DFT results

compound; case; functional; d_min(N–Mo), adsorbate N to surface Mo [Å]; r_max(N–H), adsorbate-internal bonds [Å]
NH3 adsorbed on Mo(110) with a precoverage of 1.7 (CH3)3CN nm⁻²; periodic surface cell of 1.75 square nanometres; rev-vdW-DF2; 2.30; 1.03